AM05 gives tetragonal K<sub>4</sub>Cd<sub>4</sub>As<sub>2</sub>BiSb (I4mm) (-2.4% biaxial strain in the (110) plane) a total energy per atom referenced to zero strain of 6.445 meV per atom and a half-trace of the in-plane stress tensor (compression negative) of -1.521 GPa.
PBEsol gives tetragonal SiO<sub>2</sub> (I4<sub>1</sub>/amd) (-1% uniaxial strain along [100]) a total energy per atom referenced to zero strain of 0.715 meV per atom and an axial stress under uniaxial loading (tensile positive) of -1.134 GPa.
PBEsol predicts that rhombohedral Ga<sub>3</sub>In<sub>3</sub>PAs<sub>5</sub> (R3) (+1% uniaxial strain along [0001], other dimensions held) has a total energy per atom referenced to zero strain of 0.954 meV per atom and an axial stress under uniaxial loading (tensile positive) of 1.308 GPa.
MACE-MPA-0 (machine-learned potential) predicts that cubic Zn<sub>6</sub>Fe (Fm-3m) (+3% biaxial strain in the (111) plane, other dimensions held) has a total energy per atom referenced to zero strain of 16.10 meV per atom and a half-trace of the in-plane stress tensor (compression negative) of 5.236 GPa.
PBEsol predicts that orthorhombic RuNiIr<sub>6</sub> (Cmmm) (+2.4% biaxial strain in the (001) plane, other dimensions held) has a total energy per atom referenced to zero strain of 39.48 meV per atom and a half-trace of the in-plane stress tensor (compression negative) of 18.35 GPa.
EAM (force field) gives Ti3Mo5 (P4/mmm) (-1.2% biaxial strain in the (110) plane) a total energy per atom referenced to zero strain of 5.232 meV per atom and a half-trace of the in-plane stress tensor (compression negative) of -4.435 GPa.
PET-OMat-S (machine-learned potential) predicts that monoclinic Ca<sub>4</sub>Sr<sub>2</sub>SeTe<sub>5</sub> (C2/m) (+1% uniaxial strain along [010]) has a total energy per atom referenced to zero strain of 0.545 meV per atom and an axial stress under uniaxial loading (tensile positive) of 0.513 GPa.
MACE-MPA-0+D3(BJ) (machine-learned potential) predicts that Ruddlesden–Popper Ti<sub>2</sub>Sr<sub>3</sub>O<sub>7</sub> (+0.75% biaxial strain in the (100) plane) has a total energy per atom referenced to zero strain of 1.335 meV per atom and a half-trace of the in-plane stress tensor (compression negative) of 2.157 GPa.
PET-OMat-S (machine-learned potential) gives monoclinic In<sub>2</sub>AuAg<sub>3</sub>Ba<sub>3</sub> (Cm) (+1% biaxial strain in the (100) plane, other dimensions held) a total energy per atom referenced to zero strain of 1.485 meV per atom and a half-trace of the in-plane stress tensor (compression negative) of 0.751 GPa.
HSEsol predicts that CuAl2-type In<sub>2</sub>Ag (+1% uniaxial strain along [110]) (remark: doubtful: the k-mesh, or the interpolation on it, may be too coarse) has a total energy per atom referenced to zero strain of 0.017 meV per atom and an axial stress under uniaxial loading (tensile positive) of -0.115 GPa.
r2SCAN gives monoclinic Mg<sub>2</sub>GeSiO<sub>6</sub> (Cc) (+1.2% uniaxial strain along [001]) a total energy per atom referenced to zero strain of 0.901 meV per atom and an axial stress under uniaxial loading (tensile positive) of 2.558 GPa.
rev-vdW-DF2 gives tetragonal Ge<sub>2</sub>TeSe (P4/mmm) (-1% uniaxial strain along [110]) a total energy per atom referenced to zero strain of 1.394 meV per atom and an axial stress under uniaxial loading (tensile positive) of -1.746 GPa.
PET-OMat-S (machine-learned potential) gives tetragonal AuNb (P4/mmm) (-1% biaxial strain in the (001) plane) a total energy per atom referenced to zero strain of 2.341 meV per atom and a half-trace of the in-plane stress tensor (compression negative) of -1.738 GPa.
SevenNet-0 (machine-learned potential) predicts that monoclinic Al<sub>2</sub>HfF<sub>8</sub> (C2/m) (+1% biaxial strain in the (010) plane) has a total energy per atom referenced to zero strain of 1.135 meV per atom and a half-trace of the in-plane stress tensor (compression negative) of 1.298 GPa.
r2SCAN predicts that Rb₂KAs (#194) (biaxially strained by +1% in the (0001) plane, cell otherwise fixed) has a total energy per atom referenced to zero strain of 0.812 meV per atom and a half-trace of the in-plane stress tensor (compression negative) of 0.336 GPa.
r2SCAN gives tetragonal Ge<sub>3</sub>SnSe<sub>2</sub>Te<sub>2</sub> (P4mm) (+1.6% uniaxial strain along [110]) a total energy per atom referenced to zero strain of 2.585 meV per atom and an axial stress under uniaxial loading (tensile positive) of 2.009 GPa.